Computed values

| formula | space group | system | method | γ_surf [J/m2] |
|---|---|---|---|---|
| ZrPd2Be3 | P6/mmm, #191 | (21-30) surface plane | r2SCAN+rVV10 | 2.32 |
| SrNiAl4Si2 | R-3m, #166 | (10-14) surface plane, treated as non-magnetic | r2SCAN | 0.96 |
| Zn3BeAl8O16 | P63mc | (10-10) surface | r2SCAN | 2.49 |
| Ba4CdSb3O12 | Im-3m, #229 | (4 1 1) surface plane | PBEsol | 0.86 |